Simulation summary

* P replacing Ge at site 4 of an amorphous Ti₀.₃₃(Si,Ge)0.67 film in contact with Si₀.₅Ge₀.₅ (sample 4, coordination: 2 Ti, 3 Ge, 1 Si): r2SCAN (VASP, relaxed, force limit: 0.01) segregation energy from the bulk -0.697 eV, shift of the electron barrier -0.0551 eV, volume added by the dopant -3.25 Å³